DFT results

monoclinic U$_2$Cs$_2$O$_7$ [C2/m, monoclinic], gap: HSE06, wavelength: 589, thickness: 500; PBEsol with independent particles and HSE06's gap; ion-clamped dielectric constant within the independent-particle approximation (IPA) 3.79
monoclinic K2 O3 Pb1 Sn1 [No. 4]; r2SCAN; polar well depth 9.7 meV atom⁻¹; energy barrier for polarization reversal 9.7 meV atom⁻¹
monoclinic TaTiNaS$_4$ [P2/m, monoclinic]; PBEsol; heat of formation -1.29 eV per atom
RbBaAs [P-62m]; r2SCAN+rVV10; mean atomic volume 37.6 Å³ per atom
RhGaGe [F-43m], wavelength: 800, thickness: 10; PBEsol; C*$_{ab}$ 5; solar absorption efficiency of a flat surface 33 %; light transmittance τ$_v$ of a layer of thickness 10 nm under daylight illumination 29 %; width of the hyperbolic energy window 0.00 eV; absolute reflectance anisotropy between polarizations at 800 nm 0 points
rhombohedral PtTe [R-3m, rhombohedral]; PBEsol; bulk resistivity at room temperature 26.0 μΩ-cm
tetragonal Rh$_4$ScGe$_2$ [P4$_2$/mnm, tetragonal]; r2SCAN; theoretical density 9.13 g/cm³; decomposition energy (negative if stable) 145 meV atom⁻¹; E$_{coh}$ 5.44 eV per atom; total DOS at the Fermi energy 0.54 per eV per atom
tetragonal Pb$_2$RbBr$_5$ [I4/mcm, tetragonal]; r2SCAN+rVV10; total (electronic + ionic) dielectric constant 29.1
orthorhombic PtK$_2$Te [Cmcm, orthorhombic]; HSE06; calculated smallest direct band-gap energy E$_g$,dir 0.74 eV
rhombohedral SmH$_2$Cl [R-3m, rhombohedral]; r2SCAN (remark: 4f moments left out); magnetization M 0.00 μB/atom
orthorhombic RhTmO$_3$ [Pnma, orthorhombic]; r2SCAN; heat of formation -2.51 eV per atom
NbC [P63/mmc]; r2SCAN; heat of formation -0.53 eV per atom [measured: NbC (Fm-3m): formation enthalpy = -140.7 kJ/mol (298 K)]
tetragonal SnCdLi$_2$Te$_4$ [I-42m, tetragonal]; HSE06; magnetization M 0.00 μB/atom
alpha-NaFeO2-type SrHfN2 [R-3m]; HSE06, on the structure from r2SCAN+rVV10; ion-clamped dielectric constant from the HSE06 hybrid functional 7.47
orthorhombic Nb$_5$N$_7$ [Immm, orthorhombic], wavelength: 633, thickness: 200; PBEsol, from the optical spectrum; plasma frequency ω$_p$ of the free electrons 4.47 eV
orthorhombic NaHSe [Pmn2$_1$, orthorhombic]; r2SCAN; heat of formation -0.70 eV per atom [measured: NaHSe (II, R-3m): formation enthalpy = -27.8 kcal/mol, or -0.402 eV/atom]
monoclinic Sc$_2$AgNaS$_4$ [C2/m, monoclinic]; r2SCAN (remark: without LO-TO splitting); highest-frequency Γ mode without LO–TO splitting 327 1/cm
rhombohedral TaHg$_2$S$_2$ [R-3m, rhombohedral]; vdW-DF-cx; magnetization M 0.00 μB/atom
BaPtSi3 [I4mm]; derived from r2SCAN and from Eliashberg theory (on PBEsol's linear response); thermodynamic critical field H$_c$ at 0 K 8 mT
cubic Tl$_3$RbBr$_4$ [Pm-3m, cubic]; r2SCAN; theoretical density 5.53 g/cm³; decomposition energy (negative if stable) 3 meV atom⁻¹; E$_{coh}$ 2.77 eV per atom
monoclinic In$_5$Cu$_2$Li$_3$O$_{10}$ [P2/m, monoclinic]; HSE06; calculated E$_{gap}$ 1.79 eV
tetragonal PbInNa$_2$ [P4/mmm, tetragonal]; r2SCAN+rVV10, from the optical spectrum; plasma frequency ω$_p$ of the free electrons 7.36 eV
orthorhombic PdSr [Cmcm, orthorhombic]; r2SCAN; mean atomic volume 27.1 Å³ per atom
orthorhombic BiPd$_5$CsS$_2$ [Amm2, orthorhombic]; r2SCAN+rVV10; calculated E$_{gap}$ 0.00 eV